Computed values

According to r2SCAN+D3(BJ), a neutral In vacancy defect (VIn) (site 1 of 4) in monoclinic In$_{4}$Al$_{2}$N$_{5}$As (space group Cm) (relative to the pure elements, supercell of 36 atoms) has a formation enthalpy of 3.57 eV.

According to PET-OMat-S (machine-learned potential), a neutral Pd vacancy defect (VPd) (11-fold site) in tetragonal Pd$_{5}$SnSe (space group P4/mmm) (relative to the pure elements, supercell of 28 atoms) has a formation enthalpy of 0.52 eV.